r²SCAN gives Rb2BaOsO6 [R-3] a 4p orbital population per Rb atom (occupied states) of 6.0, a barycentre of the filled part of the Rb 4p band referenced to the valence band edge E_v of -9.42 eV, a 5p orbital population per Ba atom (occupied states) of 5.8, a barycentre of the filled part of the Ba 5p band referenced to the valence band edge E_v of -10.47 eV, a 5d orbital population per Os atom (occupied states) of 4.6 and a barycentre of the filled part of the Os 5d band referenced to the valence band edge E_v of -5.28 eV.